Calculated properties

[ωB97M-V//r²SCAN+rVV10] silanol-terminated SiO2(101) in the α-cristobalite structure, αOH = 4.9 OH/nm² (single silanols only), reaction O-GaMe2* + O3 → O-GaMe(CH2-OOOH)* (oxidant's insertion; following O-H* + GaMe3 → O-GaMe2* + CH4; the grafted Ga is bonded to one O and one OH of the surface), periodic surface cell, 1.63 nm² (remark: not checked against measurements; one determinant describes ozone poorly): saddle-point energy relative to the separated reactants = 0.67 eV, barrier for the reverse reaction = 2.96 eV
[rev-vdW-DF2 on r²SCAN+rVV10 geometries] PSG with a 1:8 P:Si atomic ratio (modeled as Si32P4O74), reaction Si-O + NH3 → Si-NH2 + H-O of one molecule with one Si-O bond, attack at the Si of one SiO4 unit, 1.61 Å bond taken as typical, leaving O shared by 2 Si with a bridging angle of 156° (remark: barely checked against measurements; the glass is a bond-switching model; probably about 0.2 eV too low, to judge by coupled cluster on molecules; the attacked bond doesn't fully break; a higher saddle may lie on the way): transition-state energy relative to the gas-phase molecule and pristine glass = 2.00 eV, transition-state energy above the molecule's lowest state beside the bond = 2.00 eV